Crystal & Symmetry & System & Functional & Remark & Result \\
\hline
zinc-blende GaP & F-43m & Mg on Ga's site next to a vacancy of Ga & HSE06 & Mg_Ga–v_Ga can rearrange into a lower defect; v_Ga can rearrange into a lower defect & association energy (Fermi energy at mid-gap, positive means attraction) -0.10 eV; association energy (Fermi energy at the conduction band edge, positive means attraction) -0.94 eV \\
Pd-Pt-Ag compound Pd3Pt2Ag & P4/mmm & (100) surface, a half layer of Pt2Ag termination above 3 Pd & r2SCAN & - & E_surf 1.70 J/m² \\
BaAl2Ge1.5Si0.5 & I4/mmm & random substitutional alloy & r2SCAN & - & E_mix -0.1 meV/atom; interaction parameter of mixing Ω_mix -0.001 eV per shared site; ρ 4.42 g/cm^3; volume in excess of the Vegard's law prediction 0.1 % \\
Ba6SrZr(BO3)6 & R-3 & V_Ba & HSE06 & further charges may be stable & charge-state transition level (-/0) referenced to the VBM 1.09 eV; charge-state transition level (-/0) under the CBM 4.78 eV; charge-state transition level (2-/-) referenced to the VBM 1.15 eV; charge-state transition level (2-/-) under the CBM 4.72 eV \\
Zn4P6ON12 & I-43m & Zn_N & DD-RSH-CAM & further charges may be stable & charge-state transition level (+/3+) referenced to the VBM 3.07 eV; charge-state transition level (+/3+) under the CBM 2.62 eV; charge-state transition level (-/+) referenced to the VBM 3.75 eV; charge-state transition level (-/+) under the CBM 1.94 eV; charge-state transition level (3-/-) referenced to the VBM 5.27 eV; charge-state transition level (3-/-) under the CBM 0.42 eV \\
holmium ferrite perovskite & - & (100) surface, 2 O termination above Ho & r2SCAN+U & - & E_surf 1.42 J/m² \\
strontium calcium telluride SrCa2Te3 & Immm & V_Sr & HSE06 & - & charge-state transition level (2-/2+) referenced to the VBM 0.48 eV; charge-state transition level (2-/2+) under the CBM 1.85 eV \\
monoclinic hafnium dioxide & P21/c & N_O-Ta_Hf associate & HSE06 & - & charge-state transition level (0/3+) referenced to the VBM 1.41 eV; charge-state transition level (0/3+) under the CBM 4.28 eV; charge-state transition level (-/0) referenced to the VBM 5.02 eV; charge-state transition level (-/0) under the CBM 0.66 eV; charge-state transition level (2-/-) referenced to the VBM 5.52 eV; charge-state transition level (2-/-) under the CBM 0.17 eV \\
beta-V2N & P-31m & dilute In solute & r2SCAN & it replaces V; with a chemical potential of -0.57 eV for the replaced atom & solution energy relative to the elemental solute 3.58 eV \\
boron monoarsenide & - & Co interstitial migration, zinc-blende, net charge 0, unpaired electrons: 1 & HSE06 & this method missed its lab check & migration energy Em for 3D transport 1.39 eV \\
BN & - & Li migration by the interstitial mechanism, zinc-blende, charge +1 & RPA+ on HSE06's orbitals & this method missed its lab check & migration energy Em for 3D transport 1.81 eV \\
Au0.746Rh0.254 & Fm-3m & random alloy & r2SCAN & - & average first-neighbour Au–Au interatomic distance 2.88 Å; average nearest-neighbor distance d(Au–Rh) 2.85 Å; average first-neighbour Rh–Rh interatomic distance 2.77 Å \\